Computed values

crystal, space group, functional, B_0 [GPa]
MgIr2Sn2, No. 164, SevenNet-l3i5 (machine-learned potential), 121
YLuC3N6, No. 8, PET-OMAD-S (machine-learned potential), 100